Calculated properties

[DFT (r2SCAN)] TiNbV in Fmm2: largest atom-resolved magnetic moment = 1.48 Bohr magnetons, volume magnetization μ_0M = 0.00 T, unsigned degree of spin polarisation at E_F = 0.0 %, E(lowest non-FM order) − E(FM) = -68 meV per magnetic atom
[DFT-PBE] Cu1 Mo1 Ti2 in #123: net spin moment = 0.00 Bohr magnetons per atom
[r²SCAN+rVV10] Cs2 F6 Li1 Sb1 in #129: shear modulus = 12 GPa, elastic modulus = 32 GPa
[r²SCAN0] Ca2 F6 Rb1 Tl1 in #225: net spin moment = 0.00 Bohr magnetons per atom
[an optimally tuned hybrid (PBE-based, with a spin-orbit correction)] F3 K1 Pb1 in #161: theoretical lowest direct band gap minus fundamental band gap from the optimally tuned hybrid = 0.16 eV
[hybrid DFT (HSE06)] Li1 Mo1 O4 Tl1 in #173: theoretical band gap = 4.92 eV
[hybrid DFT (HSE06)] alpha-gallium oxide in #167: theoretical band gap = 4.62 eV [measured: band gap 5.1 eV (α, corundum)]
[an optimally tuned hybrid] α-V2O5 in Pmmn: theoretical band gap = 3.45 eV [measured: band gap 2.23 eV]